Formula & Space group & Functional & Heat of formation [eV per atom] \\
\hline
Ba₂CaO₃ & #71 & SevenNet-0 (machine-learned potential) & -2.6 \\